Computed values

Calculations on cubic PdAsSe (P2<sub>1</sub>3) (structure optimized with r2SCAN) with PBEsol + Boltzmann transport with a constant mean free path (remark: not checked against measurements) yield an orbital MR (B ⊥ I, Bλ = 100 T nm, three-axis average) of 1.5 %, an orbital MR (B ⊥ I, Bλ = 1000 T nm, three-axis average) of 43 %, an orbital Δρ/ρ (B ∥ I, three-axis average, Bℓ = 100 T nm) of 0.58 % and an orbital Δρ/ρ (B ∥ I, three-axis average, Bℓ = 1000 T nm) of 13 %.
With a collision-limit estimate on ωB97M(2)//PBE0-D3(BJ), we obtain for the gas-phase reaction As(NHtBu)3 → As(NHtBu)2 + NHtBu (remark: not checked against measurements) a log10 of an upper bound on the high-pressure rate constant in s⁻¹ at 200 °C of -9.2, a log10 of an upper bound on the high-pressure rate constant in s⁻¹ at 300 °C of -3.8 and a log10 of an upper bound on the high-pressure rate constant in s⁻¹ at 400 °C of 0.0.
Calculations on the Si-terminated HfSi(210) slab with C2 adsorbed (bulk axes b < c < a) with rev-vdW-DF2 (remark: this method missed its lab check) yield a formation energy (reference species: CH<sub>4</sub>(g), H<sub>2</sub>(g)) of 3.30 eV.
With ωB97M-V//ωB97X-D3(BJ), we obtain for the gas-phase dissociative electron attachment e⁻ + ZnMe2(py) → ZnMe(py) + CH3⁻ (py: pyridine) (remark: not checked against measurements) a minimum energy thermochemically required for the reaction at 0 K of 2.99 eV.
Calculations on the reaction OH* + Si(nBu)(OH)3 → C4H11O3Si* + H2O (Si(nBu)(OH)3 = butyltrihydroxysilane) on methylated a-SiO<sub>2</sub> (SiOCH model) with 2.8 Si-CH<sub>3</sub> and 1.4 OH per nm² (surface cell area 1.45 nm², p = 10 Pa) with transition-state theory on optB88-vdW//r2SCAN+rVV10 (remark: r2SCAN+rVV10 missed its lab check on sticking probabilities; one patch of a glass that a learned potential made; the slab may have a lower form; with estimated vibrations) yield a log₁₀ of the net reaction rate per surface site (s⁻¹) at 150 °C, side reactions ignored of -5.7, a log₁₀ of the net reaction rate per surface site (s⁻¹) at 250 °C, side reactions ignored of -5.1, a log₁₀ of the net reaction rate per surface site (s⁻¹) at 350 °C, side reactions ignored of -4.8 and a log₁₀ of the net reaction rate per surface site (s⁻¹) at 450 °C, side reactions ignored of -4.6.
With ωB97M-V/SMD//B3LYP-D4, we obtain for the aqueous oxidation of the Si-H bond of SiH-H on an edge of a ten-atom cage cut from silicon and capped with H, as on a (100) face (a cluster model of silicon) by peracetic acid (3 additional H2O treated explicitly, etchant at 1 mol dm⁻³, oxidation in one elementary step as an alternative to the lowest route found) (remark: this method missed its lab check; probably too high, as this functional overestimates saddles with a long O-O bond) a Gibbs free energy of activation ΔG‡ at 25 °C for the greatest climb from the reactants or any previously reached minimum of 145.5 kJ mol⁻¹.
Calculations on (001)-oriented polar orthorhombic Hf<sub>0.5</sub>Zr<sub>0.5</sub>O<sub>2</sub> (space group Pca2_1) between short-circuited (110)-oriented tungsten electrodes (t = 8 cation layers, cation-ordered, W (bcc) strained to lattice-match the film, abrupt monodomain model, P = 0 for cubic fluorite, 1/2 excess O per outermost cation site at the upper interface) with TASK on r2SCAN+rVV10 geometries (remark: not checked against measurements; such voltages were far off in lab checks, mostly with the wrong sign) yield a (φ<sub>n</sub>^top − φ<sub>n</sub>^bottom)/e at zero displacement field of -0.15 V.
With PBEsol, we obtain for the Σ11 (332)[1-10] symmetric tilt grain boundary in CsCl-type NiAl (remark: not checked against measurements) an interfacial work of separation of 3.48 J m-2.
With r2SCAN+rVV10, we obtain for polar orthorhombic (Pca21) Hf0.75Zr0.25O2 with uncompensated vacancies on 1.56% of the O sites (stress-free, one quasi-random Hf24Zr8O63 cell) an average Bader charge per Hf atom of 2.73 e, an average Bader charge per Zr atom of 2.56 e and an average Bader charge per O atom of -1.36 e.
With transition-state theory on HSE06-D3(BJ)//r2SCAN+rVV10, we obtain for the reaction [C2H3O2]* + Hf(NO3)4 → NO3* + [C2H3O2]Hf(NO3)3 at a full inhibitor layer of acetic acid (bound by AcOH + NH2* → C2H3O2* + NH3; 4.3 per nm²), less one molecule per cell, on amorphous Si3N4 with 4.3 NH2 and 4.3 NH per nm² (1.16 nm² cell, gas at 10 Pa) (remark: not checked against measurements; from a constrained structure, not a true saddle; its edge-sharing tetrahedra may be unusually reactive; one patch of a glass that a learned potential made; the slab has a lower form; with estimated vibrations) a log10[k(250 °C)/s⁻¹] for the adsorbed precursor state reacting of -9.1.
With HSE06 on r2SCAN+rVV10 geometries, we obtain for a free-standing (001) film of 3 cation layers cut from polar orthorhombic (Pca21) Hf0.5Zr0.5O2 (polar axis c, Hf and Zr in alternate planes, with 1 × (OH⁻ added on the positive face and H⁺ added on the negative face) per 26 Å² cell) (remark: this method missed its lab check; sensitive to the arrangement of H; the k-mesh can miss a band edge) an ionisation energy from the bulk band edge (polarisation's positive face) of 7.67 eV and an E<sub>vac</sub> − E<sub>VBM</sub>(bulk) at the negative polar surface of 7.97 eV.
With r2SCAN on r2SCAN+rVV10 geometries, we obtain for a free-standing (101) film of 5 cation layers cut from tetragonal (P42/nmc) HfO2 (indexed on a 3.6 × 3.6 × 5.2 Å cell, at +3% biaxial strain, bare, held to its symmetry) (remark: not checked against measurements) a ΔE<sub>bulk</sub> of the parent crystal at the same strain vs. the strain-free m-phase (P21/c) of 178.3 meV per cation.